Zn3PbSe4 (Pm-3m, No. 221) by r2SCAN => B0 68 GPa
HgAs2 (P-3m1, No. 164) by HSE06 => calculated energy band gap 0.00 eV